Simulation summary

Within r2SCAN+SOC, Nb₂Ru₆B [Fm-3m] is found to have a density of states within about 0.2 eV of the Fermi energy of 0.614 states/eV per atom. Within BEEF-vdW, Pt₃Pd [Pm-3m] is found to have a density of states within about 0.2 eV of the Fermi energy of 1.940 states/eV per atom, a direction-averaged Drude plasma frequency of 7.130 eV and an orientationally averaged ρλ figure of merit of 4.492 10⁻¹⁶ Ω m². ScNi₂Si₂ [I4/mmm] was studied in PBEsol, where its density of states within about 0.2 eV of the Fermi energy equals 0.695 states/eV per atom, its arithmetic mean of the Voigt and Reuss shear moduli equals 64.78 GPa, its VRH Young's modulus equals 170.7 GPa, its elastic modulus C11 equals 226.6 GPa, its elastic modulus C12 equals 85.09 GPa and its elastic modulus C13 equals 137.0 GPa. Cu₂HgPbS₄ [I-42m] (under an applied pressure of 1 GPa) was studied in v2-sregTM, where its density of states within about 0.2 eV of the Fermi energy equals 0.248 states/eV per atom.